PbPo in P63/mmc
functional: r2SCAN+rVV10
D_calc: 9.45 g/cm3
formation energy with respect to competing phases: 100 meV atom⁻¹
cohesive energy: 3.01 eV/atom
electronic DOS g(EF): 0.05 per eV per atom
experiment: PbPo (halite, Fm-3m): density 9.6 g/cm³

Pd3SnO8 in P2/m
functional: r²SCAN
D_calc: 6.37 g/cm3
cohesive energy: 3.95 eV/atom

Cu2CdGeTe2S2 in C2
functional: r²SCAN
D_calc: 5.48 g/cm3
formation energy with respect to competing phases: 41 meV atom⁻¹
cohesive energy: 3.24 eV/atom

Rh4Si3As in Cmc21
functional: r²SCAN
D_calc: 8.32 g/cm3
formation energy with respect to competing phases: 9 meV atom⁻¹
cohesive energy: 5.60 eV/atom
electronic DOS g(EF): 0.18 per eV per atom

TaMg2N2 in R-3m
functional: r2SCAN+rVV10
D_calc: 6.87 g/cm3
formation energy with respect to competing phases: 183 meV atom⁻¹
cohesive energy: 5.27 eV/atom
electronic DOS g(EF): 0.30 per eV per atom

GaBe8Co in R3m
functional: GGA-PBEsol
D_calc: 3.84 g/cm3
formation energy with respect to competing phases: 104 meV atom⁻¹
electronic DOS g(EF): 0.27 per eV per atom

AlGaHgGeAs4 in Pc
functional: r²SCAN
D_calc: 5.80 g/cm3
formation energy with respect to competing phases: 43 meV atom⁻¹
cohesive energy: 3.03 eV/atom

Sc3Al8Ge in Pmmm
functional: r²SCAN
D_calc: 3.43 g/cm3
formation energy with respect to competing phases: 30 meV atom⁻¹
cohesive energy: 4.18 eV/atom
electronic DOS g(EF): 0.31 per eV per atom

NiWB in Cmcm
functional: GGA-PBEsol
D_calc: 13.59 g/cm3
formation energy with respect to competing phases: 99 meV atom⁻¹
electronic DOS g(EF): 0.51 per eV per atom

rock-salt ZnO in Fm-3m
functional: r²SCAN
D_calc: 6.96 g/cm3
formation energy with respect to competing phases: 103 meV atom⁻¹
cohesive energy: 3.69 eV/atom
experiment: density 6.91 g/cm³ (rock salt); ZnO (P63mc): cohesive energy 174 kcal/mol, or 3.773 eV per atom

CsTlZrTe2Se in P21/c
functional: r²SCAN
D_calc: 5.60 g/cm3
cohesive energy: 3.70 eV/atom

Zr3LiC2ON in P4/mmm
functional: r²SCAN
D_calc: 5.77 g/cm3
formation energy with respect to competing phases: 149 meV atom⁻¹
cohesive energy: 6.75 eV/atom
electronic DOS g(EF): 0.09 per eV per atom

LiNbO3-type TiZnO3
functional: r²SCAN
D_calc: 5.22 g/cm3
formation energy with respect to competing phases: 35 meV atom⁻¹
cohesive energy: 5.56 eV/atom
experiment: TiZnO3 (R-3): density 5.16 g/cm³

TaBi2YBa4O12 in Cm
functional: r²SCAN
D_calc: 7.51 g/cm3
formation energy with respect to competing phases: 9 meV atom⁻¹
cohesive energy: 5.67 eV/atom

Sc4Te4Se in C2/m
functional: r2SCAN+rVV10
D_calc: 5.44 g/cm3
formation energy with respect to competing phases: 34 meV atom⁻¹
cohesive energy: 4.78 eV/atom
electronic DOS g(EF): 0.44 per eV per atom

VTiO4 in Pc
functional: r2SCAN+U
D_calc: 4.47 g/cm3
formation energy with respect to competing phases: 20 meV atom⁻¹

Au2BeSiSe4 in I-4
functional: r²SCAN
D_calc: 7.04 g/cm3
formation energy with respect to competing phases: 153 meV atom⁻¹
cohesive energy: 3.49 eV/atom

Be3Au2Pd in P-3m1
functional: r²SCAN
D_calc: 11.94 g/cm3
cohesive energy: 3.98 eV/atom
electronic DOS g(EF): 0.266 per eV per atom

Ti5O8 in Cm
functional: r²SCAN
D_calc: 4.45 g/cm3
formation energy with respect to competing phases: 49 meV atom⁻¹
cohesive energy: 6.71 eV/atom
electronic DOS g(EF): 0.15 per eV per atom

Bi3Y4O6F9 in Pc
functional: r²SCAN
D_calc: 6.78 g/cm3
formation energy with respect to competing phases: 26 meV atom⁻¹
cohesive energy: 5.49 eV/atom

SnTiHf2C2 in P63/mmc
functional: r²SCAN
D_calc: 10.17 g/cm3
formation energy with respect to competing phases: 50 meV atom⁻¹
cohesive energy: 6.86 eV/atom
electronic DOS g(EF): 0.25 per eV per atom

SnAg4 in R-3m
functional: r2SCAN+rVV10
D_calc: 9.78 g/cm3
formation energy with respect to competing phases: 102 meV atom⁻¹
cohesive energy: 3.13 eV/atom
electronic DOS g(EF): 0.28 per eV per atom
experiment: SnAg4 (Mg type (hP2), P63/mmc): density 10 g/cm³

HfGeCl6 in R3
functional: r²SCAN
D_calc: 3.36 g/cm3
formation energy with respect to competing phases: 3 meV atom⁻¹
cohesive energy: 3.91 eV/atom

Li3MgPt4Te4 in P-43m
functional: r2SCAN+rVV10
D_calc: 9.32 g/cm3
formation energy with respect to competing phases: 95 meV atom⁻¹
cohesive energy: 4.11 eV/atom
electronic DOS g(EF): 0.36 per eV per atom